{"compound": "gas-phase dissociative electron attachment e⁻ + PHMe2 → PMe2 + H⁻", "method": "ωB97M-V//ωB97X-D3(BJ)", "remark": "not checked against measurements", "0 K thermochemical threshold energy [eV]": 2.63}